Calculated properties

Task: estimate the r2SCAN result for hexagonal KZnBe3F9 [P-6c2].
Answer: Vzz at the K nucleus 2.13 ×10²¹ V/m², K-site field-gradient asymmetry parameter 0.00, K quadrupolar coupling magnitude 3.11 MHz, highest zero-field quadrupole resonance frequency of the K nuclei 1.55 MHz, Vzz at the Zn nucleus 0.031 ×10²¹ V/m² and Zn-site field-gradient asymmetry parameter 0.00

Q: What does r2SCAN give for orthorhombic WMoB2 [Pmc21]?
A: The L* value is 82, the CIE a* is 1, the CIE b* is 5 and the CIELAB chroma C* is 5.

Q: What does r²SCAN+rVV10 give for monoclinic C12H10CoKN10 [C2/c]?
A: The dE_g/dP is -85.7 meV/GPa, the computed derivative of the band gap with respect to ln V is 1.54 eV, the computed logarithmic volume derivative of the minimum direct bandgap is 1.39 eV and the incompressibility K is 18.0 GPa.

Q: What does r2SCAN give for monoclinic Sc8Co2Sn [C2/m]?
A: The N(EF) is 0.73 per eV per atom.

Task: estimate the r²SCAN+rVV10 result for Ca2Ag3USe6 [C2/m].
Answer: Bader volume averaged over Ag sites 19.8 Å3, Bader volume averaged over Ca sites 13.6 Å3, Bader volume averaged over U sites 19.7 Å3 and Bader volume averaged over Se sites 29.7 Å3

Task: estimate the r²SCAN+U result for tetragonal K2MnCl2F2 [I4/mmm].
Answer: shortest Mn–F distance 2.16 Å, shortest Mn–Cl distance 2.51 Å and shortest K–F distance 2.93 Å

Task: estimate the r2SCAN result for rhombohedral YRh4Ga2Al [R-3m].
Answer: spectral reflectance R(λ) at 450 nm 46 %, spectral reflectance R(λ) at 550 nm 53 %, spectral reflectance R(λ) at 633 nm 52 % and spectral reflectance R(λ) at 650 nm 53 %

Q: What does r²SCAN with spin–orbit coupling give for rhombohedral SrCaBiI [R-3m]?
A: The VB spin splitting is 0.00 meV, the valence-band spin-splitting coefficient α is 0.00 eV Å, the CB spin splitting is 0.00 meV and the spin-splitting parameter α of the conduction band is 0.00 eV Å.